* Fe₅Ir (Cmmm, No. 65), under 7.5 GPa: DFT (PBEsol) longest center-to-vertex distance in the Ir coordination polyhedron 2.477 Å, ΔV/V -3.306 %